According to r2SCAN-D4//ωB97X-D3(BJ), the reaction of Hf(OH)3Cl with H2O to form Hf(OH)4 and HCl in the gas phase (remark: the same calculation in ωB97M-V missed its lab check on transition metals' reaction enthalpies) has a reaction enthalpy ΔHr (298 K) of 41.7 kJ/mol.
At the PW6B95-D3(BJ)//ωB97X-D3(BJ) level, the gas-phase reaction Ru(C2H5)Cp(CO)2 + SiCl(OSiH3)3 → Ru(C2H5)Cl(CO)2 + Si(OSiH3)3(cyclo[CHCHCHCHCH]) (second reactant: a molecular model of a chloride; surface modeled: silica) (remark: not checked against measurements) shows a reaction enthalpy ΔHr (298 K) of 163.1 kJ/mol.
According to r2SCAN-D4//ωB97X-D3(BJ), the abstraction reaction Ga(C2H5)3 + Cl → Ga(C2H4)(C2H5)2 + HCl in the gas phase has a reaction enthalpy ΔHr (298 K) of -74.1 kJ/mol.
According to PW6B95-D3(BJ)//ωB97X-D3(BJ), the reaction of RhH2Cl with H2 to form RhH3 and HCl in the gas phase (remark: the same calculation in ωB97M-V missed its lab check on transition metals' reaction enthalpies) has a reaction enthalpy ΔHr (298 K) of 29.5 kJ/mol.
At the CCSD(T)//ωB97X-D3(BJ) level, the gas-phase ligand-exchange reaction Ta(CH3)3Cl2 + SiH3N(CH3)2 → Ta(N(CH3)2)(CH3)3Cl + SiH3Cl (remark: not checked against measurements) shows a reaction enthalpy ΔHr (298 K) of 14.1 kJ/mol.
According to PW6B95-D3(BJ)//ωB97X-D3(BJ), the gas-phase ligand exchange MoO2(CH3)Cl + Al(CH3)3 → MoO2(CH3)2 + Al(CH3)2Cl (remark: not checked against measurements) has a reaction enthalpy ΔHr (298 K) of -30.9 kJ/mol.
According to PBE0-D3(BJ), the gas-phase reaction CH2CNCCH → CH2CN + CHC (remark: not checked against measurements) has a heat of reaction, ΔH, at 298 K of 377.9 kJ/mol and a ΔrS at 298 K, 1 bar of 160 J/(mol K).
According to r2SCAN-D4//ωB97X-D3(BJ), the reaction of SiCl4 with CH3SH to form SiCl3SCH3 and HCl in the gas phase has a reaction enthalpy ΔHr (298 K) of 23.7 kJ/mol.
According to PBE0-D3(BJ)//ωB97X-D3(BJ), the gas-phase ligand exchange TaH3Cp2 + SiH2Cl2 → TaH2Cp2Cl + SiH3Cl (remark: not checked against measurements) has a reaction enthalpy ΔHr (298 K) of 10.3 kJ/mol.
At the CCSD(T)//ωB97X-D3(BJ) level, the reaction of Al(CH3)2Cl with HBr to form Al(CH3)2Br and HCl in the gas phase shows a reaction enthalpy ΔHr (298 K) of 0.2 kJ/mol.
At the ωB97M-V//ωB97X-D3(BJ) level, Pt(acac)2 + SiHCl3 → Pt(SiCl3)(acac) + Hacac (gas-phase silylation) (Hacac: acetylacetone (enol), acac: acetylacetonate) (remark: not checked against measurements; an atom bridges the metal and another atom in the product) shows a reaction enthalpy ΔHr (298 K) of 42.6 kJ/mol, a Gibbs free energy of reaction at 100 °C and 1 bar of 28.9 kJ/mol, a Gibbs free energy of reaction at 200 °C and 1 bar of 25.5 kJ/mol, a Gibbs free energy of reaction at 300 °C and 1 bar of 22.1 kJ/mol and a Gibbs free energy of reaction at 400 °C and 1 bar of 18.8 kJ/mol.
At the PW6B95-D3(BJ)//ωB97X-D3(BJ) level, the gas-phase ligand exchange SiHCl(CH3)2 + AlH3 → SiH2ClCH3 + AlH2(CH3) (remark: not checked against measurements) shows a reaction enthalpy ΔHr (298 K) of 6.6 kJ/mol.
At the CCSD(T)//ωB97X-D3(BJ) level, the gas-phase insertion SiCl(CH3)3 + SiHCl → CH3Si(CH3)2SiHCl2 shows a reaction enthalpy ΔHr (298 K) of -169.1 kJ/mol.
At the PBE0-D3(BJ)//ωB97X-D3(BJ) level, the gas-phase protolysis Cu(P(CH3)3)(acac) + HCOOH → Cu(P(CH3)3)(HCOO) + Hacac (Hacac: acetylacetone (enol), acac: acetylacetonate) (remark: the same calculation in ωB97M-V missed its lab check on transition metals' reaction enthalpies) shows a reaction enthalpy ΔHr (298 K) of 5.7 kJ/mol.
At the PBE0-D3(BJ)//ωB97X-D3(BJ) level, the gas-phase ligand exchange HfH2F2 + BH3 → HfH3F + BH2F (remark: not checked against measurements) shows a reaction enthalpy ΔHr (298 K) of 90.8 kJ/mol.
According to ωB97M-V//ωB97X-D3(BJ), the gas-phase oxidative addition MoHCp(CO)2 + CH3OH → MoH2(CH3O)Cp(CO)2 (remark: this method missed its lab check on transition metals' reaction enthalpies; a species has a lower, rearranged form) has a reaction enthalpy ΔHr (298 K) of -49.4 kJ/mol, a Gibbs free energy of reaction at 100 °C and 1 bar of 14.8 kJ/mol, a Gibbs free energy of reaction at 200 °C and 1 bar of 32.1 kJ/mol, a Gibbs free energy of reaction at 300 °C and 1 bar of 49.3 kJ/mol and a Gibbs free energy of reaction at 400 °C and 1 bar of 66.3 kJ/mol.
At the r2SCAN-D4//ωB97X-D3(BJ) level, the reaction of Ir(NH2)F5 with NH3 to form Ir(NH2)2F4 and HF in the gas phase (remark: the same calculation in ωB97M-V missed its lab check on transition metals' reaction enthalpies; strong spin-orbit coupling is left out) shows a reaction enthalpy ΔHr (298 K) of -49.4 kJ/mol.
According to r2SCAN-D4//ωB97X-D3(BJ), the abstraction reaction Ga(C2H5)3 + Br → Ga(CH3CH)(C2H5)2 + HBr in the gas phase has a reaction enthalpy ΔHr (298 K) of 6.3 kJ/mol.
At the PW6B95-D3(BJ)//ωB97X-D3(BJ) level, gas-phase ligand exchange between MoO2I2 and SiCl4 to form MoO2ClI and SiCl3I (remark: not checked against measurements) shows a reaction enthalpy ΔHr (298 K) of 21.7 kJ/mol.
At the ωB97M-V//ωB97X-D3(BJ) level, the reaction of W(OH)Cl5 with H2O to form W(OH)2Cl4 and HCl in the gas phase (remark: this method missed its lab check on transition metals' reaction enthalpies) shows a reaction enthalpy ΔHr (298 K) of -30.7 kJ/mol, a Gibbs free energy of reaction at 100 °C and 1 bar of -26.0 kJ/mol, a Gibbs free energy of reaction at 200 °C and 1 bar of -25.0 kJ/mol, a Gibbs free energy of reaction at 300 °C and 1 bar of -24.2 kJ/mol and a Gibbs free energy of reaction at 400 °C and 1 bar of -23.4 kJ/mol.
According to ωB97M-V//ωB97X-D3(BJ), the gas-phase protolysis Ti(CH3)Cl3 + CH3CH(CH3)OH → Ti(CH3CH(CH3)O)(CH3)Cl2 + HCl (remark: this method missed its lab check on transition metals' reaction enthalpies) has a reaction enthalpy ΔHr (298 K) of -14.9 kJ/mol, a Gibbs free energy of reaction at 100 °C and 1 bar of -8.2 kJ/mol, a Gibbs free energy of reaction at 200 °C and 1 bar of -5.4 kJ/mol, a Gibbs free energy of reaction at 300 °C and 1 bar of -2.6 kJ/mol and a Gibbs free energy of reaction at 400 °C and 1 bar of 0.3 kJ/mol.
According to PBE0-D3(BJ)//ωB97X-D3(BJ), gas-phase ligand exchange between YCl3 and SiH2Cl2 to form YHCl2 and SiHCl3 (remark: not checked against measurements) has a reaction enthalpy ΔHr (298 K) of 138.0 kJ/mol.
At the PW6B95-D3(BJ)//ωB97X-D3(BJ) level, the reaction of TaCl2F3 with HCl to form TaCl3F2 and HF in the gas phase (remark: the same calculation in ωB97M-V missed its lab check on transition metals' reaction enthalpies) shows a reaction enthalpy ΔHr (298 K) of 25.9 kJ/mol.
According to r2SCAN-D4//ωB97X-D3(BJ), the gas-phase oxidative addition Rh(MeCp) + HBr → RhH(MeCp)Br (remark: the same calculation in ωB97M-V missed its lab check on transition metals' reaction enthalpies) has a reaction enthalpy ΔHr (298 K) of -264.0 kJ/mol.
At the PW6B95-D3(BJ)//ωB97X-D3(BJ) level, the gas-phase abstraction Hf(CH3O)4 + Cl → Hf(CH3O)3(HCHO) + HCl (remark: the same calculation in ωB97M-V missed its lab check on transition metals' reaction enthalpies) shows a reaction enthalpy ΔHr (298 K) of -41.2 kJ/mol.
At the ωB97M-V//ωB97X-D3(BJ) level, the gas-phase reaction Hf(MeCp)2(CH3)2 + cyclo[OSiH2OSiH2] → Hf(OSiH2OSiH2(cyclo[C(CH3)CHCHCHCH]))(MeCp)(CH3)2 (second reactant: a molecular model of a siloxane ring of two Si; surface modeled: silica) (remark: not checked against measurements) shows a reaction enthalpy ΔHr (298 K) of -51.1 kJ/mol, a Gibbs free energy of reaction at 100 °C and 1 bar of -2.7 kJ/mol, a Gibbs free energy of reaction at 200 °C and 1 bar of 12.4 kJ/mol, a Gibbs free energy of reaction at 300 °C and 1 bar of 27.6 kJ/mol and a Gibbs free energy of reaction at 400 °C and 1 bar of 43.0 kJ/mol.
According to r2SCAN-D4//ωB97X-D3(BJ), the gas-phase reaction of InF3 with HN(CH3)2 to form In(N(CH3)2)F2 by proton transfer and HF elimination has a reaction enthalpy ΔHr (298 K) of 32.6 kJ/mol.
According to CCSD(T)//ωB97X-D3(BJ), the gas-phase protolysis W(OH)2Cl3 + H2O → W(OH)3Cl2 + HCl (remark: the same calculation in ωB97M-V missed its lab check on transition metals' reaction enthalpies; strong spin-orbit coupling is left out) has a reaction enthalpy ΔHr (298 K) of 5.2 kJ/mol.
At the r2SCAN-D4//ωB97X-D3(BJ) level, the reaction of GeH4 with CH3CH2OH to form GeH3OCH2CH3 and H2 in the gas phase shows a reaction enthalpy ΔHr (298 K) of -17.1 kJ/mol.
At the PBE0-D3(BJ)//ωB97X-D3(BJ) level, the reaction of Al(OH)2F with H2O to form Al(OH)3 and HF in the gas phase shows a reaction enthalpy ΔHr (298 K) of 44.1 kJ/mol.
According to CCSD(T)//ωB97X-D3(BJ), gas-phase ligand exchange between VCl4 and SiH(CH3)3 to form VHCl3 and SiCl(CH3)3 (remark: not checked against measurements) has a reaction enthalpy ΔHr (298 K) of 18.9 kJ/mol.
At the CCSD(T)//ωB97X-D3(BJ) level, gas-phase ligand exchange between SiCl(CH3)3 and GeH4 to form SiH(CH3)3 and GeH3Cl (remark: not checked against measurements) shows a reaction enthalpy ΔHr (298 K) of 49.5 kJ/mol.